{"formula": "AgAlSiO4", "sg": "I-4", "xc": "HSE06", "calculated band gap Eg [eV]": 3.15}
{"formula": "Al4IrNi2Pt", "sg": "#107", "case": "+1.5% strain applied along the [110] axis", "xc": "MACE-MPA-0 (machine-learned potential)", "atomic volume [Å3/atom]": 13.3}
{"formula": "C4H12Cl2CoN20", "sg": "P4nc", "case": "at 8 GPa", "xc": "PBEsol", "magnetic moment per atom [Bohr magnetons per atom]": 0.03}
{"formula": "AgAuK2S2", "sg": "#187", "xc": "HSE06", "remark": "without LO-TO splitting", "ω_max(Γ) [cm⁻¹]": 214}